PBEsol run on cubic AgCuSn [F-43m] finished: density of states within about 0.2 eV of the Fermi level = 0.352 states/eV per atom, mean Fermi velocity = 11.74 10⁵ m/s, shear modulus (Hill average) = 23.55 GPa, Young's modulus (Hill average) = 65.16 GPa, elastic constant C11 = 122.4 GPa, elastic constant C12 = 78.76 GPa
PBEsol run on tetragonal AlMgSi [P4/nmm] finished: density of states within about 0.2 eV of the Fermi level = 0.376 states/eV per atom, Drude plasma energy (mean over directions) = 6.978 eV, Drude plasma energy (in the basal plane) = 7.711 eV, Drude plasma energy (along c) = 5.208 eV, resistivity times mean free path, ρλ (mean over directions) = 10.26 10⁻¹⁶ Ω m², resistivity times mean free path, ρλ (in the basal plane) = 8.593 10⁻¹⁶ Ω m²